Computed values

With rVV10, we obtain for Ti2TaS5Se [P3m1] (at 1.5 GPa) an average volume per atom of 19.4 Å^3/atom.
Calculations on KCd2InTe4 [I-42m] with HSE06 yield an average volume per atom of 39.3 Å^3/atom.